Computed values

[r²SCAN] In3AlP2As2 [Amm2], Sn_In center (site 2 of 2), 1/12 substitution (remark: doubtful): substitutional energy = 1.35 eV